DFT results

[r2SCAN+rVV10] triclinic C16H15NO3 in P-1, no. 2: field gradient Vzz (N) = -8.69 ×10²¹ V/m², field gradient's asymmetry (N) = 0.17, quadrupole coupling size (N) = 4.30 MHz, highest NQR line (N) = 3.41 MHz
[r2SCAN] orthorhombic AgZn2Ga in Imm2, no. 44: field gradient Vzz (Ag) = -0.92 ×10²¹ V/m², field gradient's asymmetry (Ag) = 0.20, field gradient Vzz (Zn) = -1.24 ×10²¹ V/m², field gradient's asymmetry (Zn) = 0.77, quadrupole coupling size (Zn) = 3.65 MHz, highest NQR line (Zn) = 1.00 MHz
[r2SCAN] orthorhombic TaPd3Au2 in Cmmm, no. 65: field gradient Vzz (Ta) = 4.55 ×10²¹ V/m², field gradient's asymmetry (Ta) = 0.53, quadrupole coupling size (Ta) = 349 MHz, highest NQR line (Ta) = 72.5 MHz
[r2SCAN+rVV10] monoclinic BiScIn2S6 in P2_1/m, no. 11: field gradient Vzz (Bi) = -25.6 ×10²¹ V/m², field gradient's asymmetry (Bi) = 0.49, quadrupole coupling size (Bi) = 261 MHz, highest NQR line (Bi) = 42.7 MHz, field gradient Vzz (Sc) = 2.40 ×10²¹ V/m², field gradient's asymmetry (Sc) = 0.51
[r2SCAN] rhombohedral MgAu12Zn6 in R-3, no. 148: field gradient Vzz (Mg) = 0.11 ×10²¹ V/m², field gradient's asymmetry (Mg) = 0.00, quadrupole coupling size (Mg) = 0.509 MHz, highest NQR line (Mg) = 0.153 MHz, field gradient Vzz (Zn) = -1.73 ×10²¹ V/m², field gradient's asymmetry (Zn) = 0.67
[r2SCAN] VCrB2 in Amm2: field gradient Vzz (V) = -0.13 ×10²¹ V/m², field gradient's asymmetry (V) = 0.56, quadrupole coupling size (V) = 0.169 MHz, highest NQR line (V) = 0.035 MHz, field gradient Vzz (Cr) = -1.96 ×10²¹ V/m², field gradient's asymmetry (Cr) = 0.09
[r2SCAN+U] orthorhombic Li5CoF8 in Cmmm, no. 65: field gradient Vzz (Co) = 1.45 ×10²¹ V/m², field gradient's asymmetry (Co) = 0.53, quadrupole coupling size (Co) = 14.7 MHz, highest NQR line (Co) = 3.06 MHz
[r2SCAN] hexagonal LaCo2 in P6/mmm, no. 191: field gradient Vzz (La) = -10.1 ×10²¹ V/m², field gradient's asymmetry (La) = 0.00, quadrupole coupling size (La) = 50.3 MHz, highest NQR line (La) = 10.8 MHz, field gradient Vzz (Co) = 3.49 ×10²¹ V/m², field gradient's asymmetry (Co) = 0.00
[r2SCAN] Rh3Pt4Zn2 in C2/m: field gradient Vzz (Zn) = -0.49 ×10²¹ V/m², field gradient's asymmetry (Zn) = 0.08, quadrupole coupling size (Zn) = 1.46 MHz, highest NQR line (Zn) = 0.436 MHz
[r2SCAN] tetragonal SrIn4Sn4 in P4_2/nmc, no. 137: field gradient Vzz (Sr) = -1.16 ×10²¹ V/m², field gradient's asymmetry (Sr) = 0.00, quadrupole coupling size (Sr) = 8.55 MHz, highest NQR line (Sr) = 1.42 MHz, field gradient Vzz (In) = -6.87 ×10²¹ V/m², field gradient's asymmetry (In) = 0.81
[r2SCAN] orthorhombic MgZnRhO4 in Imma, no. 74: field gradient Vzz (Mg) = 0.76 ×10²¹ V/m², field gradient's asymmetry (Mg) = 0.13, quadrupole coupling size (Mg) = 3.65 MHz, highest NQR line (Mg) = 1.09 MHz, field gradient Vzz (Zn) = -2.93 ×10²¹ V/m², field gradient's asymmetry (Zn) = 0.71
[r2SCAN+U] orthorhombic CeGdAl2O6 in Imm2, no. 44: field gradient Vzz (Gd) = -9.24 ×10²¹ V/m², field gradient's asymmetry (Gd) = 0.50, quadrupole coupling size (Gd) = 284 MHz, highest NQR line (Gd) = 148 MHz, field gradient Vzz (Al) = -0.157 ×10²¹ V/m², field gradient's asymmetry (Al) = 0.19
[r2SCAN] Ca2ScRuO6 in P21/c: field gradient Vzz (Ca) = -2.23 ×10²¹ V/m², field gradient's asymmetry (Ca) = 0.09, quadrupole coupling size (Ca) = 2.20 MHz, highest NQR line (Ca) = 0.470 MHz, field gradient Vzz (Sc) = -0.63 ×10²¹ V/m², field gradient's asymmetry (Sc) = 0.33
[r2SCAN] orthorhombic La4Co2Cu in Cmcm, no. 63: field gradient Vzz (Co) = 3.98 ×10²¹ V/m², field gradient's asymmetry (Co) = 0.28, quadrupole coupling size (Co) = 40.4 MHz, highest NQR line (Co) = 8.60 MHz, field gradient Vzz (Cu) = -1.39 ×10²¹ V/m², field gradient's asymmetry (Cu) = 0.60
[r2SCAN+rVV10] orthorhombic SrB2Se6 in Cmc2_1, no. 36: field gradient Vzz (Sr) = -2.62 ×10²¹ V/m², field gradient's asymmetry (Sr) = 0.23, quadrupole coupling size (Sr) = 19.3 MHz, highest NQR line (Sr) = 3.20 MHz, field gradient Vzz (B) = -0.29 ×10²¹ V/m², field gradient's asymmetry (B) = 0.84
[r2SCAN] Hf2Rh2Cu2InAl in P-4m2: field gradient Vzz (Rh) = -1.17 ×10²¹ V/m², field gradient's asymmetry (Rh) = 0.21, field gradient Vzz (Cu) = 0.65 ×10²¹ V/m², field gradient's asymmetry (Cu) = 0.33, quadrupole coupling size (Cu) = 3.47 MHz, highest NQR line (Cu) = 1.77 MHz
[r2SCAN+rVV10] CsHg5Br11 in C2/m: field gradient Vzz (Cs) = -6.92 ×10²¹ V/m², field gradient's asymmetry (Cs) = 0.65, quadrupole coupling size (Cs) = 0.574 MHz, highest NQR line (Cs) = 0.117 MHz
[r2SCAN+rVV10] monoclinic LiPbI3 in P2_1/m, no. 11: field gradient Vzz (Li) = 0.027 ×10²¹ V/m², field gradient's asymmetry (Li) = 0.84, quadrupole coupling size (Li) = 0.026 MHz, highest NQR line (Li) = 0.014 MHz, field gradient Vzz (Pb) = 2.83 ×10²¹ V/m², field gradient's asymmetry (Pb) = 0.76
[r2SCAN] trigonal AgRhIO6 in P-31c, no. 163: field gradient Vzz (Ag) = -1.02 ×10²¹ V/m², field gradient's asymmetry (Ag) = 0.00, field gradient Vzz (Rh) = -6.14 ×10²¹ V/m², field gradient's asymmetry (Rh) = 0.00, field gradient Vzz (I) = 7.60 ×10²¹ V/m², field gradient's asymmetry (I) = 0.00
[r2SCAN] rhombohedral LiTi3Nb(PO4)6 in R3, no. 146: field gradient Vzz (Li) = 0.043 ×10²¹ V/m², field gradient's asymmetry (Li) = 0.00, quadrupole coupling size (Li) = 0.042 MHz, highest NQR line (Li) = 0.021 MHz, field gradient Vzz (Nb) = -0.57 ×10²¹ V/m², field gradient's asymmetry (Nb) = 0.00
[r2SCAN+U] orthorhombic K5FeO4 in Pbca, no. 61: field gradient Vzz (Fe) = -0.76 ×10²¹ V/m², field gradient's asymmetry (Fe) = 0.27
[r2SCAN+rVV10] KAgTiTe3 in P21/m: field gradient Vzz (Ti) = -2.50 ×10²¹ V/m², field gradient's asymmetry (Ti) = 0.05, quadrupole coupling size (Ti) = 15.0 MHz, highest NQR line (Ti) = 3.20 MHz
[r2SCAN] cubic SmPd3S4 in Pm-3n, no. 223: field gradient Vzz (Sm) = 0.00 ×10²¹ V/m², field gradient Vzz (S) = -11.3 ×10²¹ V/m², field gradient's asymmetry (S) = 0.00, quadrupole coupling size (S) = 19.0 MHz, highest NQR line (S) = 9.51 MHz
[r2SCAN] tetragonal Ba2AuGa3Ge4 in P-4m2, no. 115: field gradient Vzz (Ba) = -2.36 ×10²¹ V/m², field gradient's asymmetry (Ba) = 0.58, quadrupole coupling size (Ba) = 13.4 MHz, highest NQR line (Ba) = 7.09 MHz